WRhPt6 [I4/mmm] by DFT (r2SCAN) → electrons per atom (filled shells, W 5d) 4.7, band centre from the Fermi level (filled shells, W 5d) -4.25 eV, electrons per atom (filled shells, Rh 4d) 8.2, band centre from the Fermi level (filled shells, Rh 4d) -3.46 eV, electrons per atom (filled shells, Pt 5d) 8.9, band centre from the Fermi level (filled shells, Pt 5d) -3.75 eV